Computed values

| compound | space group | system | method | remark | result |
|---|---|---|---|---|---|
| Mg3CuAl3Ge2 | P31m | Sb substituting for Ge, 1 in 6 | HISS | - | average DOS within approximately ±0.4 eV of the Fermi level 0.217 states/eV per atom |
| monoclinic Cu2CdSnS2Se2 | C2, No. 5 | Ga_Sn, 1/4 substitution | MACE-MPA-0 (machine-learned potential) | - | substitution energy -0.59 eV |
| Pd2Au3Cu | C2/m | - | vdW-DF3-opt2 | - | average DOS within approximately ±0.4 eV of the Fermi level 0.468 states/eV per atom |
| orthorhombic SnGe3 | Pmm2, No. 25 | (110) slab, 3.5 Å thick hydrogen-passivated film | r²SCAN+SOC | doubtful: it includes the strain energy of another functional's geometry | surface energy referenced to the bulk and molecular H2 0.436 J m-2 |
| rhombohedral SrAgIn2 | R-3m, No. 166 | (11-20) slab, 4.7 Å thick | PBEsol | - | workfunction 3.76 eV |
| NiCu4Al2 | R3m | (11-20) surface, 5.3 Å film | PBEsol | - | average DOS within approximately ±0.2 eV of the Fermi level 0.506 states/eV per atom |
| FeCo4 | - | (0001)-oriented slab, t_film ≈ 8 Å, surface ∥ parent {111}_cubic, outermost Co → Ni | r2SCAN | - | total magnetic moment per atom 1.81 μB/atom |
| fluorite-type RaF2 | - | (110) slab, 9.0 Å thick | HSE06 | - | average nearest-neighbour interatomic distance 2.669 Å; distance between the top and bottom atomic planes of the slab 6.601 Å; minimum interatomic distance 2.640 Å |